Simulation summary

Task: estimate the revTPSS result for trirutile CoTa2O6 (spins ferromagnetic).
Answer: net magnetization 0.33 μB per atom

Task: estimate the TPSS result for HfZr2VS8 [P3m1].
Answer: net magnetization 0.08 μB per atom

Q: What does WC give for Co7Cu [C2/m] (+1% uniaxial strain along [001])?
A: The net magnetization is 1.41 μB per atom.

Q: What does DFT (LDA) give for Co4GaGe3 [R3] (+2% biaxial strain in the (11-20) plane, other dimensions held)?
A: The net magnetization is 0.10 μB per atom.